Computed values

Formula & Space group & Case & Method & Result & lab value \\
\hline
orthorhombic ordered Cd₀.₈Hg₀.₂Te & Imm2, #44 & (1 0 0) surface plane, 4.6 Å film & DFT-PBE & conduction band minimum below the vacuum level 3.15 eV & - \\
high quartz (SiO₂) & - & - & DFT-HSE06 & theoretical bandgap 7.45 eV & SiO2 (phase not stated): band gap = 9.2 eV \\
willemite-II Si₃N₄ & I4̄3d, #220 & neutral Si vacancy (V_{Si}), 28-atom cell, Si-rich & MACE-MPA-0+D3(BJ) (machine-learned potential) & energy of formation 11.38 eV & - \\
monoclinic ordered Mo₀.₅W₀.₅S₂ & C2/m, #12 & freestanding sheet, 2 layers & DFT-r2SCAN & conduction band minimum below the vacuum level 4.18 eV & - \\
rhombohedral AlGa₂In₂Sb₅ & R3m, #160 & (112̄0) surface plane, 6.8 Å film & DFT-r2SCAN & ⟨d_NN⟩ 2.705 angstrom; vertical distance between the film's topmost and bottommost nuclei 5.249 angstrom; minimum distance between any two atoms 2.630 angstrom & - \\
orthorhombic RuSeTe & Pmn2₁, #31 & neutral Se on the Ru site (Se_{Ru}), 24-atom cell & DFT-PBEsol & theoretical energy of the lowest unoccupied state relative to the highest occupied state 0.042 eV & - \\
RbSn3 & P63/mmc & (0001) surface, 5.4 Å film & vdW-DF-cx & conduction band minimum below the vacuum level 2.68 eV & - \\
monoclinic VCa₂N₃ & C2/c, #15 & (0 0 1) surface plane, 11.5 Å film & PBE0 & theoretical min. direct gap 3.452 eV & - \\